Calculated properties

crystal, symmetry, case, method, remark, defect formation energy [eV]
InAlPAs, R3m, "neutral phosphorus on the indium site, 28-atom simulation cell, with respect to the elemental phases", r²SCAN, doubtful: it includes the strain energy of another functional's geometry, 2.07
In4TeSe2S, P3m1, "neutral sulfur on the tellurium site, 32-atom simulation cell, with respect to the elemental phases", PBE+D3(BJ), -, -0.79
Ti2Al5, R-3m, "neutral aluminum monovacancy (site 3 of 3), 28-atom cell, Ti-rich growth conditions", MACE-MPA-0 (machine-learned potential), -, 0.61
fluorite-type PtAl2, Fm-3m, "neutral platinum monovacancy, 48-atom cell, Al-rich growth conditions", LDA, doubtful: it includes the strain energy of another functional's geometry, 0.96
Li2ZrMoO6, R3, "neutral molybdenum on the zirconium site, 40-atom simulation cell, with respect to the elemental phases", PBE, -, 4.63
Cu3Au-type MnNi3, -, "neutral nickel on the manganese site, 32-atom cell, Ni-rich growth conditions", MACE-MPA-0 (machine-learned potential), -, 0.23
WMo2S6, -, "neutral W vacancy in a sheet, 36-atom cell, from the pure elements", PET-MAD-S 1.6 (machine-learned potential), -, 6.01
B2 RuAl, -, "neutral ruthenium monovacancy, 32-atom cell, Ru-rich growth conditions", LDA, doubtful: it includes the strain energy of another functional's geometry, 1.79
NbMo3As4, Pm, "neutral molybdenum monovacancy (site 1 of 3), 32-atom supercell, -1% in-plane biaxial strain, (001)-oriented in the ordered crystal's frame, pure-element reservoirs", SevenNet-0 (machine-learned potential), -, 0.50
Zr2CuSe4, I4_1/amd, "neutral copper on the selenium site, 28-atom simulation cell, with respect to the elemental phases", PET-MAD-S 1.6 (machine-learned potential), -, 4.14
anti-ThCr2Si2-type La2BiO2, -, "neutral interstitial oxygen, 25-atom simulation cell, with respect to the elemental phases", PBE+D3(BJ), doubtful: it includes the strain energy of another functional's geometry, -2.31
GeSb2S4, R3m, "neutral germanium on the antimony site (site 2 of 2), 28-atom simulation cell, with respect to the elemental phases", rev-vdW-DF2, -, -0.12
CuAg7O4, R-3m, "neutral silver monovacancy (site 3 of 3), 24-atom simulation cell, with respect to the elemental phases", MACE-MPA-0 (machine-learned potential), -, 0.26
LuPd3, Pm-3m, "neutral lutetium on the palladium site, 32-atom cell, Lu-rich growth conditions", PBEsol, doubtful, -1.50
GeSb2S2Te2, -, "neutral Te-on-S antisite (3-fold site) in a sheet, 28-atom cell, from the pure elements", PBE+D3(BJ), -, 0.41
Ni3Sn, P63/mmc, "neutral Ni vacancy, 24-atom cell, Sn-rich", SevenNet-l3i5 (machine-learned potential), -, 0.44
Nb2AlC MAX phase, -, "neutral interstitial carbon, 32-atom simulation cell, with respect to the elemental phases", PET-MAD-S 1.6 (machine-learned potential), -, 0.62
GaAlN2, P3m1, "neutral gallium monovacancy (site 3 of 3), 48-atom simulation cell, with respect to the elemental phases", PBE, doubtful, 6.76
WSeTe, -, "neutral selenium monovacancy in a sheet, 36-atom simulation cell, with respect to the elemental phases", PBEsol, -, 3.02
MoN, P6_3/mmc, "neutral molybdenum monovacancy (site 2 of 2), 32-atom cell, N-rich growth conditions", PBE, -, -0.78
TaRe, Cmmm, "neutral Ta vacancy, 32-atom cell, Re-rich", PBE, doubtful: it includes the strain energy of another functional's geometry, 2.48
berndtite (SnS2), P-3m1, "neutral sulfur on the tin site, (0001) biaxial strain ε = +1%, 27-atom cell, Sn-rich limit", r2SCAN+D3(BJ), doubtful: it includes the strain energy of another functional's geometry, 4.41
GeSi2N4, R3m, "neutral N vacancy (site 3 of 4), 28-atom cell, from the pure elements", PET-OMAD-S (machine-learned potential), -, 4.37
stannite Cu2CoSnS4, -, "neutral tin monovacancy, 32-atom simulation cell, with respect to the elemental phases", MACE-MPA-0 (machine-learned potential), -, 1.84